Relaxed structures from a DFT study of the reaction H2S(g) → SH* + H* (dissociative adsorption; SH goes to the Ga atom and H to the As atom) at two bonded surface atoms (bare Ga and bare As) on clean GaAs(111)A-2×2

They can include metastable forms and reference structures, such as a clean host or a free molecule. Learned potentials proposed many of the starting structures, and made any amorphous part.

A slab (As48Ga45H11S), relaxed in r2SCAN+rVV10 with the first 33 atoms held:
105
Lattice="13.834 0 0 6.917 11.9806 0 0 0 27.5" pbc="T T F"
H 6.917 0 6
H 3.458 1.997 6
H 10.375 1.997 6
H 13.834 3.994 6
H 3.459 5.99 6
H 10.376 5.99 6
H 6.917 7.987 6
H 10.376 9.984 6
H 17.293 9.984 6
As 0 0 7.53
As 6.917 0 7.53
As 3.458 1.997 7.53
As 10.375 1.997 7.53
As 6.917 3.994 7.53
As 13.834 3.994 7.53
As 3.459 5.99 7.53
As 10.376 5.99 7.53
As 6.917 7.987 7.53
As 13.834 7.987 7.53
As 10.376 9.984 7.53
As 17.293 9.984 7.53
Ga 2.306 0 8.345
Ga 9.223 0 8.345
Ga 5.764 1.997 8.345
Ga 12.681 1.997 8.345
Ga 2.306 3.994 8.345
Ga 9.223 3.994 8.345
Ga 5.764 5.99 8.345
Ga 12.681 5.99 8.345
Ga 9.223 7.987 8.345
Ga 16.14 7.987 8.345
Ga 5.764 9.984 8.345
Ga 12.681 9.984 8.345
As 2.361 0.001 10.794
As 9.221 0.001 10.766
As 5.737 1.95 10.796
As 12.653 2.043 10.793
As 2.306 3.993 10.767
As 9.276 3.994 10.795
As 12.654 5.944 10.795
As 5.737 6.036 10.794
As 9.223 7.988 10.766
As 16.195 7.986 10.793
As 5.737 9.938 10.795
As 12.654 10.032 10.794
Ga 11.546 0 11.563
Ga 8.059 2.014 11.567
Ga 14.975 1.98 11.561
Ga 4.63 3.992 11.567
Ga 8.061 5.975 11.562
Ga 14.979 6.007 11.563
Ga 11.548 7.988 11.563
Ga 8.061 10.002 11.563
Ga 14.979 9.965 11.561
Ga 4.612 0 11.726
Ga 11.528 3.993 11.72
Ga 4.612 7.986 11.72
As 11.512 0.001 14.017
As 1.162 2.01 14.011
As 8.073 1.981 14.021
As 4.596 3.988 14.021
As 8.077 6.002 14.014
As 14.995 5.977 14.017
As 11.515 7.99 14.016
As 8.079 9.974 14.016
As 14.993 9.998 14.01
As 4.612 0.001 14.143
As 11.528 3.993 14.139
As 4.612 7.986 14.138
Ga 13.834 0.004 14.792
Ga 6.917 3.994 14.798
Ga 13.837 7.989 14.792
Ga 3.443 2.013 14.932
Ga 10.359 1.976 14.923
Ga 13.86 3.991 14.919
Ga 3.449 5.965 14.923
Ga 10.364 6.014 14.917
Ga 6.944 7.988 14.918
Ga 10.365 9.964 14.927
Ga 17.277 10.004 14.918
Ga 13.857 11.975 14.932
As 13.832 0.007 17.292
As 6.922 4.008 17.287
As 13.836 7.991 17.292
Ga 2.483 0.005 17.438
As 10.228 1.759 17.417
As 3.305 2.249 17.397
Ga 12.595 2.157 17.437
Ga 9.403 4.01 17.432
As 14.129 3.999 17.408
As 3.322 5.746 17.417
Ga 12.597 5.84 17.43
Ga 5.686 6.158 17.432
As 10.236 6.255 17.405
As 7.215 8.001 17.406
Ga 16.319 7.993 17.437
As 10.23 9.737 17.417
Ga 19.51 9.836 17.43
Ga 12.596 10.141 17.436
As 17.148 10.241 17.407
As 14.13 11.975 17.397
Ga 5.681 1.851 17.612
S 5.738 1.94 20.282
H 7.047 2.234 20.372
H 5.375 3.231 20.381

A slab (As48Ga45H11S), relaxed in r2SCAN+rVV10 with the first 33 atoms held:
105
Lattice="13.834 0 0 6.917 11.9806 0 0 0 27.5" pbc="T T F"
H 6.917 0 6
H 3.458 1.997 6
H 10.375 1.997 6
H 13.834 3.994 6
H 3.459 5.99 6
H 10.376 5.99 6
H 6.917 7.987 6
H 10.376 9.984 6
H 17.293 9.984 6
As 0 0 7.53
As 6.917 0 7.53
As 3.458 1.997 7.53
As 10.375 1.997 7.53
As 6.917 3.994 7.53
As 13.834 3.994 7.53
As 3.459 5.99 7.53
As 10.376 5.99 7.53
As 6.917 7.987 7.53
As 13.834 7.987 7.53
As 10.376 9.984 7.53
As 17.293 9.984 7.53
Ga 2.306 0 8.345
Ga 9.223 0 8.345
Ga 5.764 1.997 8.345
Ga 12.681 1.997 8.345
Ga 2.306 3.994 8.345
Ga 9.223 3.994 8.345
Ga 5.764 5.99 8.345
Ga 12.681 5.99 8.345
Ga 9.223 7.987 8.345
Ga 16.14 7.987 8.345
Ga 5.764 9.984 8.345
Ga 12.681 9.984 8.345
As 2.359 0 10.795
As 9.223 0.002 10.767
As 5.738 1.951 10.795
As 12.653 2.044 10.794
As 2.305 3.994 10.766
As 9.277 3.994 10.796
As 12.652 5.943 10.794
As 5.738 6.037 10.794
As 9.223 7.987 10.766
As 16.193 7.988 10.795
As 5.737 9.936 10.793
As 12.655 10.033 10.792
Ga 11.548 -0.001 11.562
Ga 1.142 1.981 11.563
Ga 8.061 2.015 11.569
Ga 4.63 3.993 11.563
Ga 8.061 5.973 11.567
Ga 14.975 6.007 11.562
Ga 11.549 7.99 11.559
Ga 8.06 9.999 11.563
Ga 14.978 9.969 11.563
Ga 4.612 0.001 11.72
Ga 11.528 3.992 11.725
Ga 4.612 7.986 11.72
As 11.512 0.004 14.012
As 1.159 2.009 14.016
As 8.082 1.986 14.024
As 4.598 3.994 14.015
As 8.083 6.002 14.02
As 14.992 5.978 14.015
As 11.514 7.988 14.008
As 8.077 9.969 14.017
As 14.995 10 14.016
As 4.612 0.001 14.138
As 11.527 3.992 14.143
As 4.612 7.987 14.139
Ga 6.918 3.995 14.8
Ga 13.832 7.99 14.789
Ga 20.748 11.979 14.791
Ga 6.943 0.004 14.925
Ga 3.446 2.019 14.92
Ga 10.368 1.975 14.939
Ga 13.857 3.993 14.924
Ga 3.444 5.968 14.918
Ga 10.372 6.014 14.925
Ga 6.944 7.982 14.923
Ga 10.365 9.961 14.918
Ga 17.283 10.007 14.919
As 13.828 0 17.291
As 6.897 3.997 17.287
As 13.828 7.993 17.289
As 7.198 0.006 17.416
As 10.229 1.736 17.408
Ga 5.661 1.847 17.441
Ga 12.584 2.148 17.433
As 3.3 2.247 17.408
As 14.119 3.994 17.417
As 17.128 5.739 17.406
Ga 12.591 5.841 17.428
Ga 5.655 6.14 17.435
As 10.236 6.245 17.389
As 7.194 7.982 17.417
Ga 16.31 7.99 17.429
As 10.221 9.73 17.406
Ga 19.502 9.831 17.437
Ga 12.583 10.141 17.434
As 17.14 10.238 17.407
Ga 9.394 11.978 17.43
Ga 9.383 3.991 17.614
S 9.068 4.036 20.269
H 8.779 5.351 20.274
H 10.354 4.267 20.59
